Calculated properties

With DFT-r2SCAN, we obtain for matlockite-type europium oxychloride a CIE 1976 lightness of 41, a CIELAB a* of 2, a colour coordinate b* of 5 and a metric chroma C*_ab of 5. Calculations on tetragonal ZrTiZn2 intermetallic (P4/mmm, no. 123) with DFT-r2SCAN yield a CIE 1976 lightness of 78, a CIELAB a* of 3, a colour coordinate b* of 2 and a metric chroma C*_ab of 3. With DFT-r2SCAN, we obtain for trigonal V4Ge2CN (P-3m1, no. 164) a CIE 1976 lightness of 77, a CIELAB a* of 1, a colour coordinate b* of 6 and a metric chroma C*_ab of 6. Calculations on tetragonal Ti5NiIr4 intermetallic (P4/mmm, no. 123) with DFT-r2SCAN yield a CIE 1976 lightness of 77, a CIELAB a* of -1, a colour coordinate b* of -1 and a metric chroma C*_ab of 1.